Relaxed structures from a DFT study of these cases:
- an N vacancy with added F near the interface of h-BN on monolayer WSe2
- an N vacancy near the interface of h-BN on monolayer WSe2

They can include metastable forms and reference structures, such as a clean host or a free molecule. Learned potentials proposed many of the starting structures, and made any amorphous part.

A periodic cell (B84FN83Se32W16, charge +2), relaxed in r2SCAN+rVV10:
216
Lattice="13.1978 0 0 0 11.4296 0 0 0 16.7688" pbc="T T T"
Se 2.131 1.368 1.573
Se 5.434 1.365 1.575
Se 8.736 1.388 1.605
Se 12.026 1.388 1.607
Se 0.46 4.218 1.602
Se 3.783 4.221 1.574
Se 7.096 4.221 1.609
Se 2.127 7.073 1.576
Se 5.446 7.076 1.582
Se 8.748 7.074 1.616
Se 12.018 7.078 1.607
Se 0.477 9.942 1.578
Se 3.781 9.938 1.569
Se 7.088 9.937 1.582
Se 10.376 9.947 1.593
Se 10.378 4.23 1.677
W 0.49 0.414 3.249
W 3.781 0.412 3.238
W 7.077 0.411 3.248
W 2.137 3.27 3.244
W 5.425 3.267 3.249
W 3.786 6.127 3.241
W 2.134 8.986 3.237
W 5.43 8.988 3.242
W 10.381 0.417 3.264
W 8.712 3.262 3.313
W 12.044 3.268 3.312
W 0.486 6.131 3.257
W 7.083 6.13 3.268
W 10.389 6.155 3.315
W 8.729 8.993 3.264
W 12.035 8.997 3.256
Se 8.715 1.327 4.929
Se 12.044 1.333 4.931
Se 2.144 1.365 4.91
Se 5.42 1.358 4.91
Se 0.523 4.235 4.925
Se 3.779 4.226 4.908
Se 7.038 4.231 4.934
Se 2.144 7.086 4.907
Se 5.421 7.09 4.914
Se 8.71 7.104 4.946
Se 12.069 7.112 4.933
Se 0.499 9.941 4.911
Se 3.777 9.941 4.904
Se 7.065 9.941 4.915
Se 10.382 9.943 4.925
Se 10.364 4.232 5.002
B 10.663 3.889 7.253
N 9.924 2.816 7.776
N 11.835 4.466 7.765
B 12.264 5.832 8.038
B 10.87 1.737 8.124
B 8.515 2.591 8.076
B 12.77 3.382 8.134
N 12.268 2.04 8.224
N 7.581 3.7 8.231
N 0.456 6.117 8.208
N 11.294 6.913 8.211
B 8.963 0.157 8.299
N 10.379 0.41 8.288
B 6.611 0.978 8.346
N 8.033 1.259 8.267
B 6.128 3.416 8.321
N 0.951 3.676 8.314
B 1.418 5.037 8.28
B 7.878 5.054 8.312
N 2.825 5.316 8.343
F 9.343 5.417 8.325
B 9.914 6.814 8.324
B 0.935 7.483 8.311
B 11.787 8.307 8.313
N 13.189 8.569 8.318
B 2.362 0.142 8.393
N 3.777 0.423 8.38
B 0.015 0.949 8.35
N 1.419 1.23 8.395
B 4.249 1.782 8.375
N 5.671 2.066 8.351
B 1.896 2.585 8.38
N 3.307 2.868 8.377
B 3.768 4.226 8.362
N 5.192 4.506 8.352
B 5.618 5.873 8.372
N 7.051 6.159 8.364
B 3.285 6.679 8.377
N 4.699 6.959 8.401
B 7.518 7.529 8.404
N 2.343 7.762 8.379
N 8.94 7.793 8.409
B 5.171 8.321 8.409
N 6.592 8.599 8.401
B 2.823 9.125 8.396
B 9.429 9.165 8.391
N 4.239 9.405 8.409
N 10.843 9.388 8.378
B 0.475 9.935 8.362
B 7.068 9.964 8.384
N 1.884 10.211 8.381
N 8.485 10.234 8.365
B 4.716 10.767 8.393
B 11.325 10.751 8.358
N 6.135 11.049 8.378
N 12.731 11.023 8.363
N 10.379 4.226 11.521
B 11.795 4.498 11.548
N 8.022 5.043 11.541
B 9.437 5.313 11.55
N 12.264 5.859 11.55
N 9.907 6.675 11.539
N 2.365 0.145 11.634
N 8.964 0.144 11.593
B 3.779 0.417 11.642
B 10.378 0.416 11.59
N 0.008 0.961 11.597
N 6.608 0.961 11.61
B 1.423 1.233 11.62
B 8.021 1.232 11.594
N 4.251 1.778 11.627
N 10.85 1.777 11.556
B 5.664 2.049 11.619
B 12.265 2.049 11.575
N 1.894 2.594 11.609
N 8.493 2.593 11.556
B 3.308 2.866 11.625
B 9.907 2.864 11.55
N 6.137 3.41 11.594
N 12.735 3.41 11.557
B 0.953 3.682 11.592
B 7.549 3.679 11.574
N 3.78 4.227 11.618
B 5.193 4.498 11.617
N 1.423 5.043 11.592
B 2.837 5.316 11.62
N 5.666 5.859 11.612
B 0.482 6.132 11.589
B 7.077 6.132 11.599
N 3.309 6.676 11.627
B 4.721 6.949 11.637
B 11.325 6.948 11.569
N 0.952 7.492 11.604
N 7.551 7.492 11.6
B 2.366 7.765 11.632
B 8.964 7.766 11.595
N 5.194 8.309 11.639
N 11.793 8.308 11.586
B 0.01 8.581 11.611
B 6.606 8.582 11.635
N 2.837 9.125 11.639
N 9.435 9.124 11.6
B 4.25 9.398 11.65
B 10.851 9.398 11.605
N 0.48 9.941 11.618
N 7.079 9.941 11.628
B 1.895 10.214 11.638
B 8.492 10.214 11.618
N 4.722 10.758 11.642
N 11.321 10.758 11.597
B 6.135 11.03 11.636
B 12.736 11.03 11.612
B 2.37 0.141 14.903
B 8.969 0.141 14.895
N 3.784 0.413 14.917
N 10.383 0.413 14.903
B 0.013 0.958 14.882
B 6.612 0.958 14.887
N 1.427 1.229 14.88
N 8.026 1.229 14.878
B 4.256 1.774 14.901
B 10.855 1.774 14.889
N 5.67 2.047 14.88
N 12.269 2.047 14.872
B 1.899 2.59 14.885
B 8.498 2.59 14.878
N 3.313 2.862 14.901
N 9.912 2.862 14.887
B 6.141 3.406 14.882
B 12.741 3.406 14.877
N 0.957 3.678 14.877
N 7.556 3.678 14.871
B 3.784 4.223 14.901
B 10.383 4.223 14.887
N 5.199 4.495 14.899
N 11.797 4.495 14.887
B 1.428 5.039 14.895
B 8.026 5.039 14.889
N 2.841 5.312 14.9
N 9.44 5.312 14.885
B 5.669 5.856 14.898
B 12.268 5.856 14.888
N 0.485 6.128 14.904
N 7.084 6.128 14.904
B 3.312 6.672 14.889
B 9.912 6.673 14.876
N 4.726 6.944 14.885
N 11.325 6.944 14.869
B 0.957 7.489 14.897
B 7.555 7.489 14.897
N 2.37 7.762 14.884
N 8.969 7.761 14.876
B 5.198 8.305 14.891
B 11.797 8.305 14.88
N 0.013 8.577 14.898
N 6.612 8.577 14.903
B 2.842 9.121 14.892
B 9.441 9.122 14.883
N 4.256 9.393 14.888
N 10.855 9.393 14.876
B 0.485 9.938 14.901
B 7.084 9.938 14.903
N 1.899 10.21 14.906
N 8.498 10.21 14.898
B 4.727 10.754 14.906
B 11.326 10.754 14.893
N 6.141 11.027 14.905
N 12.74 11.027 14.897

A periodic cell (B84FN83Se32W16), relaxed in r2SCAN+rVV10:
216
Lattice="13.1978 0 0 0 11.4296 0 0 0 16.7688" pbc="T T T"
Se 1.769 1.396 1.542
Se 5.068 1.392 1.542
Se 8.37 1.398 1.549
Se 11.665 1.392 1.547
Se 0.119 4.256 1.545
Se 3.42 4.255 1.541
Se 6.719 4.257 1.546
Se 1.766 7.109 1.547
Se 5.072 7.114 1.547
Se 3.418 9.967 1.544
Se 6.721 9.969 1.55
Se 10.02 4.257 1.553
Se 8.368 7.11 1.555
Se 11.668 7.115 1.558
Se 0.118 9.967 1.55
Se 10.019 9.967 1.554
W 0.121 0.443 3.211
W 3.418 0.442 3.207
W 6.718 0.445 3.212
W 10.018 0.443 3.214
W 1.772 3.302 3.206
W 5.068 3.299 3.205
W 8.368 3.303 3.212
W 11.672 3.298 3.21
W 0.12 6.158 3.215
W 3.421 6.158 3.209
W 6.719 6.16 3.214
W 10.02 6.162 3.22
W 1.771 9.015 3.212
W 5.069 9.019 3.211
W 8.369 9.016 3.217
W 11.67 9.018 3.221
Se 1.772 1.399 4.872
Se 5.064 1.395 4.873
Se 8.367 1.399 4.876
Se 11.668 1.393 4.875
Se 0.124 4.251 4.873
Se 3.421 4.252 4.87
Se 6.713 4.254 4.87
Se 10.022 4.252 4.869
Se 1.77 7.108 4.876
Se 5.068 7.114 4.874
Se 8.366 7.112 4.883
Se 11.671 7.112 4.887
Se 0.125 9.971 4.879
Se 3.419 9.971 4.876
Se 6.717 9.971 4.878
Se 10.017 9.971 4.883
B 10.253 4.166 7.999
B 8.261 4.844 8.015
N 9.947 2.769 8.127
N 7.64 3.558 8.146
N 11.728 4.46 8.117
N 7.288 5.979 8.134
B 10.911 1.703 8.225
B 8.549 2.454 8.197
B 6.221 3.307 8.238
B 12.73 3.37 8.203
N 5.292 4.401 8.229
B 5.827 5.74 8.216
N 0.533 6.049 8.248
B 9.041 0.049 8.297
B 2.44 0.068 8.319
N 3.856 0.326 8.315
N 10.451 0.341 8.279
B 0.077 0.903 8.301
B 6.671 0.852 8.33
N 8.084 1.116 8.32
N 1.491 1.163 8.327
B 4.318 1.691 8.311
N 5.738 1.951 8.315
N 12.317 1.992 8.25
B 1.942 2.53 8.295
N 3.371 2.787 8.29
N 0.976 3.619 8.253
B 3.863 4.142 8.266
B 1.484 4.965 8.252
N 2.913 5.227 8.273
B 12.3 5.788 8.265
B 3.417 6.576 8.297
N 4.852 6.828 8.294
B 1.036 7.406 8.282
B 7.676 7.372 8.276
N 2.461 7.666 8.309
B 5.296 8.196 8.293
B 11.895 8.257 8.32
N 0.107 8.512 8.273
N 6.714 8.458 8.281
B 2.925 9.031 8.309
B 9.532 9.059 8.315
N 4.343 9.289 8.309
N 10.944 9.336 8.324
B 7.164 9.831 8.306
B 0.569 9.874 8.294
N 1.983 10.132 8.306
N 8.574 10.123 8.286
B 4.798 10.656 8.32
B 11.407 10.694 8.301
N 6.212 10.919 8.333
N 12.819 10.967 8.304
N 11.419 6.907 8.424
N 9.069 7.704 8.402
B 10.051 6.745 8.765
F 9.727 5.814 9.693
N 2.482 0.167 11.567
N 9.082 0.167 11.635
B 3.897 0.439 11.571
B 10.495 0.442 11.639
N 0.124 0.985 11.59
N 6.726 0.983 11.605
B 1.539 1.256 11.574
B 8.14 1.258 11.639
N 4.369 1.8 11.571
B 5.784 2.074 11.6
B 12.379 2.075 11.634
N 2.009 2.618 11.57
B 3.425 2.889 11.57
N 6.256 3.434 11.64
B 1.065 3.706 11.607
N 3.897 4.25 11.578
B 5.313 4.522 11.625
N 1.536 5.067 11.605
B 2.952 5.338 11.585
N 3.426 6.698 11.586
B 4.842 6.969 11.617
N 1.066 7.514 11.63
B 2.482 7.785 11.593
N 5.314 8.329 11.617
N 2.954 9.146 11.579
B 4.37 9.418 11.589
N 0.596 9.963 11.602
N 7.198 9.962 11.646
B 2.011 10.235 11.58
N 4.841 10.779 11.583
N 11.438 10.781 11.641
B 6.255 11.051 11.605
B 12.851 11.053 11.609
N 10.965 1.803 11.655
N 8.611 2.618 11.699
B 10.025 2.894 11.744
N 12.849 3.436 11.657
B 7.67 3.709 11.739
N 5.786 5.881 11.659
B 0.592 6.154 11.666
N 11.909 8.331 11.75
B 0.123 8.602 11.657
B 6.73 8.6 11.677
B 10.967 9.421 11.722
B 8.612 10.234 11.674
B 11.905 4.522 11.778
N 12.378 5.883 11.778
B 7.199 6.151 11.78
N 7.671 7.513 11.785
N 9.554 9.147 11.756
N 10.496 4.248 11.877
N 8.138 5.064 11.875
B 11.435 6.973 11.875
B 9.086 7.786 11.879
B 9.554 5.342 11.951
N 10.028 6.709 12.044
N 1.551 1.263 14.835
B 2.493 0.175 14.855
B 9.092 0.174 14.921
N 3.908 0.446 14.869
N 10.507 0.446 14.933
B 0.138 0.991 14.872
B 6.737 0.991 14.884
N 8.15 1.262 14.889
B 4.38 1.807 14.87
B 10.979 1.807 14.935
N 5.794 2.08 14.88
N 12.393 2.08 14.903
B 2.023 2.623 14.86
B 8.622 2.622 14.937
N 3.437 2.895 14.868
B 6.266 3.44 14.916
B 12.864 3.44 14.923
N 1.081 3.712 14.893
B 3.908 4.256 14.884
N 5.322 4.528 14.91
B 1.552 5.072 14.905
N 2.966 5.346 14.882
B 5.793 5.889 14.922
N 0.609 6.161 14.936
B 3.438 6.706 14.872
N 4.851 6.977 14.87
B 1.081 7.522 14.912
N 2.495 7.795 14.877
B 5.322 8.337 14.893
B 11.922 8.337 14.944
N 0.138 8.61 14.921
N 6.736 8.61 14.938
B 2.966 9.155 14.873
N 4.38 9.427 14.875
N 10.98 9.426 14.949
B 0.609 9.971 14.894
B 7.207 9.971 14.926
N 2.022 10.243 14.872
N 8.621 10.244 14.943
B 4.851 10.787 14.88
B 11.45 10.787 14.926
N 6.264 11.06 14.892
N 12.864 11.06 14.895
N 10.036 2.894 14.966
N 7.68 3.711 14.957
B 10.507 4.256 14.987
N 11.921 4.528 14.973
B 8.15 5.072 14.991
N 9.564 5.345 15.013
B 12.392 5.889 14.959
N 7.206 6.161 14.985
B 10.036 6.706 14.987
N 11.45 6.977 14.96
B 7.679 7.522 14.977
N 9.093 7.796 14.993
B 9.565 9.155 14.965

A periodic cell (B84FN83Se32W16, charge +1, net moment 1 μB), relaxed in r2SCAN+rVV10:
216
Lattice="13.1978 0 0 0 11.4296 0 0 0 16.7688" pbc="T T T"
Se 12.518 0.766 1.546
Se 0.976 3.625 1.549
Se 2.621 0.764 1.552
Se 5.918 0.769 1.556
Se 9.215 0.766 1.554
Se 4.271 3.624 1.555
Se 7.569 3.626 1.56
Se 10.865 3.626 1.555
Se 2.62 6.483 1.556
Se 5.92 6.479 1.563
Se 9.214 6.484 1.561
Se 12.515 6.48 1.555
Se 0.971 9.335 1.551
Se 4.273 9.335 1.557
Se 7.568 9.337 1.559
Se 10.867 9.336 1.556
W 2.622 2.669 3.217
W 5.918 2.672 3.222
W 9.217 2.668 3.222
W 12.525 2.669 3.209
W 0.97 5.527 3.219
W 4.268 5.527 3.224
W 7.571 5.529 3.23
W 10.864 5.534 3.224
W 2.62 8.387 3.22
W 5.92 8.385 3.226
W 9.218 8.387 3.225
W 12.52 8.386 3.218
W 0.97 11.242 3.214
W 4.27 11.243 3.22
W 7.568 11.244 3.222
W 10.869 11.245 3.216
Se 2.617 0.764 4.881
Se 5.916 0.768 4.886
Se 9.22 0.762 4.884
Se 12.52 0.769 4.877
Se 0.972 3.62 4.879
Se 4.266 3.62 4.887
Se 7.568 3.619 4.889
Se 10.871 3.623 4.869
Se 2.616 6.484 4.885
Se 5.916 6.48 4.892
Se 9.219 6.483 4.899
Se 12.519 6.484 4.882
Se 0.969 9.34 4.883
Se 4.268 9.339 4.887
Se 7.568 9.34 4.89
Se 10.873 9.341 4.883
B 10.384 4.232 7.59
N 9.789 3.005 8.007
N 11.683 4.641 8.01
B 10.732 1.919 8.199
N 12.139 2.202 8.224
B 8.387 2.767 8.216
B 12.624 3.556 8.214
B 12.126 5.993 8.213
B 2.231 0.31 8.346
B 8.833 0.327 8.313
N 10.248 0.576 8.321
B 6.478 1.144 8.335
B 13.08 1.116 8.307
N 1.291 1.395 8.335
N 7.895 1.423 8.3
B 4.119 1.951 8.34
N 5.54 2.235 8.324
N 3.176 3.035 8.347
B 6.001 3.59 8.343
B 3.637 4.395 8.345
N 5.06 4.676 8.345
B 1.284 5.202 8.336
N 2.695 5.482 8.348
N 0.328 6.286 8.316
B 3.153 6.846 8.341
N 4.568 7.128 8.343
B 0.802 7.65 8.337
N 2.213 7.931 8.344
N 13.054 8.735 8.333
B 0.34 10.1 8.341
N 1.752 10.378 8.345
N 8.351 10.401 8.343
N 12.599 11.187 8.342
N 3.647 0.591 8.355
B 1.764 2.754 8.352
N 0.821 3.841 8.353
N 7.449 3.877 8.375
B 5.49 6.043 8.352
N 6.918 6.329 8.417
N 11.156 7.081 8.352
B 7.384 7.697 8.415
N 8.805 7.962 8.414
B 5.038 8.491 8.369
B 11.648 8.472 8.355
N 6.457 8.768 8.377
B 2.691 9.293 8.358
B 9.294 9.332 8.371
N 4.105 9.574 8.384
N 10.707 9.558 8.386
B 6.935 10.131 8.36
B 4.583 10.935 8.371
B 11.191 10.92 8.357
N 6.001 11.215 8.363
B 7.758 5.228 8.498
B 9.774 6.97 8.481
F 9.167 5.639 8.879
N 2.225 0.318 11.606
N 8.824 0.317 11.603
B 3.639 0.59 11.615
B 10.239 0.589 11.599
N 6.468 1.134 11.609
N 13.066 1.134 11.588
B 1.283 1.406 11.6
B 7.881 1.405 11.609
N 4.111 1.95 11.61
N 10.71 1.95 11.583
B 5.524 2.221 11.617
B 12.124 2.222 11.587
N 1.754 2.767 11.596
N 8.353 2.766 11.602
B 3.168 3.038 11.611
B 9.768 3.038 11.604
N 5.996 3.583 11.616
N 12.595 3.583 11.582
B 0.812 3.855 11.595
B 7.409 3.852 11.627
N 3.64 4.399 11.612
N 10.238 4.399 11.613
B 5.052 4.671 11.627
B 11.654 4.671 11.604
N 1.283 5.216 11.598
N 7.882 5.215 11.625
B 2.697 5.488 11.614
B 9.298 5.486 11.647
N 5.525 6.032 11.63
N 12.124 6.032 11.602
B 0.342 6.304 11.606
B 6.937 6.305 11.646
N 3.168 6.849 11.617
N 9.768 6.848 11.627
B 4.581 7.122 11.632
B 11.185 7.121 11.626
N 0.812 7.665 11.607
N 7.41 7.665 11.637
B 2.226 7.938 11.617
B 8.824 7.939 11.645
N 5.054 8.481 11.628
N 11.653 8.481 11.614
B 6.466 8.755 11.638
B 13.068 8.754 11.614
N 2.697 9.298 11.615
N 9.296 9.298 11.625
B 4.11 9.571 11.625
B 10.711 9.571 11.621
N 0.34 10.114 11.605
N 6.939 10.114 11.623
B 1.754 10.387 11.612
B 8.352 10.387 11.624
N 4.582 10.931 11.617
N 11.181 10.931 11.601
B 5.995 11.203 11.621
B 12.596 11.203 11.602
N 0.814 3.85 14.843
B 2.229 0.312 14.88
B 8.828 0.312 14.883
N 3.644 0.584 14.875
N 10.243 0.584 14.871
B 6.471 1.128 14.887
B 13.07 1.128 14.876
N 1.286 1.401 14.877
N 7.885 1.401 14.885
B 4.114 1.945 14.887
B 10.713 1.945 14.88
N 5.528 2.217 14.891
N 12.127 2.217 14.878
B 1.756 2.761 14.868
B 8.356 2.761 14.874
N 3.171 3.033 14.882
N 9.77 3.033 14.879
B 6 3.578 14.879
B 12.599 3.578 14.867
N 7.413 3.85 14.853
B 3.642 4.394 14.883
B 10.242 4.393 14.88
N 5.057 4.667 14.887
N 11.656 4.667 14.876
B 1.286 5.21 14.862
B 7.885 5.21 14.872
N 2.7 5.481 14.873
N 9.299 5.482 14.874
B 5.528 6.027 14.892
B 12.128 6.027 14.881
N 0.344 6.299 14.873
N 6.943 6.299 14.884
B 3.171 6.843 14.889
B 9.77 6.843 14.89
N 4.585 7.115 14.893
N 11.184 7.115 14.885
B 0.815 7.659 14.886
B 7.413 7.66 14.897
N 2.229 7.932 14.891
N 8.828 7.932 14.896
B 5.056 8.476 14.883
B 11.655 8.476 14.874
N 6.47 8.748 14.894
N 13.069 8.748 14.882
B 2.7 9.293 14.877
B 9.3 9.293 14.88
N 4.114 9.565 14.856
N 10.713 9.565 14.85
B 0.344 10.109 14.878
B 6.942 10.109 14.889
N 1.758 10.381 14.88
N 8.357 10.382 14.886
B 4.585 10.925 14.869
B 11.185 10.925 14.862
N 6 11.196 14.877
N 12.599 11.196 14.865

A periodic cell (B84FN83Se32W16, charge +2), relaxed in r2SCAN+rVV10:
216
Lattice="13.1978 0 0 0 11.4296 0 0 0 16.7688" pbc="T T T"
Se 2.719 0.068 1.557
Se 6.022 0.071 1.561
Se 9.318 0.07 1.563
Se 12.618 0.071 1.561
Se 1.071 2.928 1.56
Se 4.372 2.926 1.559
Se 7.672 2.932 1.567
Se 10.969 2.931 1.567
Se 2.721 5.783 1.56
Se 6.023 5.782 1.567
Se 9.319 5.786 1.579
Se 12.614 5.781 1.567
Se 1.07 8.639 1.559
Se 4.373 8.641 1.56
Se 7.675 8.64 1.568
Se 10.967 8.641 1.568
W 2.722 1.973 3.224
W 6.02 1.975 3.228
W 9.321 1.974 3.232
W 12.623 1.975 3.228
W 1.073 4.831 3.228
W 4.369 4.83 3.227
W 7.669 4.832 3.24
W 10.971 4.831 3.24
W 2.722 7.689 3.224
W 6.021 7.689 3.23
W 9.321 7.691 3.241
W 12.621 7.689 3.23
W 1.072 10.546 3.224
W 4.37 10.547 3.224
W 7.67 10.548 3.229
W 10.97 10.549 3.229
Se 2.719 0.068 4.888
Se 6.016 0.07 4.89
Se 9.318 0.068 4.893
Se 12.624 0.07 4.89
Se 1.075 2.926 4.89
Se 4.368 2.925 4.89
Se 7.667 2.922 4.895
Se 10.974 2.921 4.895
Se 2.721 5.786 4.889
Se 6.011 5.785 4.894
Se 9.319 5.785 4.914
Se 12.625 5.784 4.894
Se 1.076 8.643 4.89
Se 4.368 8.644 4.889
Se 7.666 8.646 4.895
Se 10.976 8.647 4.895
B 2.203 0.512 8.344
B 8.803 0.518 8.335
N 10.216 0.785 8.34
N 1.261 1.601 8.343
N 7.856 1.605 8.337
B 4.076 2.141 8.343
B 10.708 2.117 8.331
N 5.495 2.415 8.338
N 12.105 2.417 8.335
B 8.317 2.939 8.33
B 1.735 2.955 8.341
N 3.142 3.234 8.344
N 9.734 3.225 8.328
B 5.93 3.764 8.329
B 12.606 3.757 8.329
N 7.379 4.041 8.33
N 0.794 4.052 8.341
B 10.35 4.443 8.336
N 5.02 4.869 8.332
N 11.644 4.874 8.322
B 7.647 5.378 8.345
B 5.454 6.233 8.331
B 12.131 6.237 8.33
N 0.318 6.504 8.345
N 6.902 6.52 8.335
B 9.81 7.242 8.336
N 4.547 7.322 8.339
N 11.173 7.32 8.326
B 0.794 7.87 8.342
B 7.363 7.891 8.334
N 2.199 8.136 8.345
N 8.788 8.148 8.326
B 5.015 8.686 8.342
B 11.652 8.714 8.331
N 6.438 8.957 8.342
N 13.047 8.956 8.339
B 2.671 9.498 8.342
B 9.276 9.538 8.329
N 4.084 9.77 8.349
N 10.687 9.773 8.336
N 1.731 10.584 8.343
N 8.325 10.593 8.335
N 3.615 0.786 8.351
B 6.434 1.326 8.353
B 13.055 1.323 8.353
B 3.599 4.592 8.353
B 1.265 5.411 8.358
N 2.668 5.685 8.378
F 9.272 5.69 8.385
B 3.131 7.047 8.355
B 0.325 10.32 8.354
B 6.908 10.323 8.354
B 4.553 11.13 8.362
B 11.169 11.134 8.354
N 5.971 11.402 8.38
N 12.574 11.401 8.376
N 10.209 4.598 11.532
N 7.852 5.414 11.533
N 9.737 7.047 11.532
N 2.195 0.516 11.62
N 8.794 0.515 11.597
B 3.609 0.788 11.626
B 10.208 0.786 11.607
N 6.437 1.332 11.604
N 13.036 1.333 11.61
B 1.254 1.604 11.623
B 7.849 1.601 11.604
N 4.081 2.149 11.615
N 10.679 2.148 11.585
B 5.493 2.419 11.614
B 12.095 2.419 11.606
N 1.724 2.966 11.614
N 8.323 2.965 11.57
B 3.138 3.237 11.622
B 9.737 3.233 11.579
N 5.967 3.781 11.588
N 12.565 3.782 11.588
B 0.784 4.054 11.613
B 7.377 4.05 11.581
N 3.61 4.598 11.609
B 5.022 4.87 11.607
B 11.627 4.87 11.581
N 1.253 5.415 11.605
B 2.668 5.687 11.619
B 9.266 5.686 11.559
N 5.495 6.231 11.588
N 12.094 6.231 11.571
B 0.314 6.504 11.607
B 6.905 6.505 11.581
N 3.139 7.048 11.612
B 4.551 7.321 11.613
B 11.155 7.321 11.58
N 0.782 7.864 11.606
N 7.38 7.863 11.571
B 2.197 8.137 11.622
B 8.792 8.139 11.58
N 5.024 8.68 11.606
N 11.622 8.68 11.587
B 6.435 8.954 11.606
B 13.039 8.953 11.614
N 2.667 9.497 11.618
N 9.265 9.496 11.584
B 4.08 9.77 11.623
B 10.68 9.769 11.604
N 0.31 10.313 11.614
N 6.908 10.313 11.602
B 1.725 10.586 11.626
B 8.321 10.585 11.607
N 4.552 11.129 11.617
N 11.15 11.129 11.603
B 5.964 11.401 11.619
B 12.566 11.401 11.619
B 7.853 5.409 14.85
N 2.668 5.681 14.847
N 9.267 5.681 14.822
N 5.968 11.396 14.846
N 12.567 11.396 14.847
B 2.197 0.51 14.89
B 8.796 0.511 14.876
N 3.612 0.783 14.881
N 10.211 0.783 14.867
B 6.439 1.326 14.868
B 13.039 1.326 14.871
N 1.254 1.598 14.885
N 7.854 1.599 14.871
B 4.082 2.143 14.885
B 10.682 2.143 14.872
N 5.497 2.415 14.878
N 12.096 2.415 14.875
B 1.725 2.96 14.885
B 8.324 2.96 14.868
N 3.139 3.232 14.882
N 9.738 3.232 14.86
B 5.968 3.776 14.879
B 12.567 3.776 14.879
N 0.783 4.049 14.875
N 7.382 4.049 14.86
B 3.61 4.593 14.872
B 10.21 4.593 14.853
N 5.025 4.864 14.878
N 11.623 4.865 14.867
B 1.255 5.409 14.866
B 5.496 6.225 14.876
B 12.096 6.225 14.871
N 0.312 6.498 14.87
N 6.911 6.498 14.858
B 3.14 7.041 14.872
B 9.739 7.042 14.852
N 4.554 7.313 14.877
N 11.153 7.313 14.862
B 0.783 7.859 14.881
B 7.382 7.859 14.868
N 2.198 8.13 14.884
N 8.797 8.13 14.862
B 5.024 8.675 14.881
B 11.624 8.675 14.874
N 6.439 8.947 14.872
N 13.037 8.947 14.876
B 2.668 9.491 14.892
B 9.268 9.491 14.875
N 4.082 9.764 14.882
N 10.681 9.764 14.869
B 0.311 10.308 14.874
B 6.91 10.308 14.867
N 1.725 10.579 14.89
N 8.324 10.579 14.875
B 4.554 11.124 14.872
B 11.154 11.124 14.863
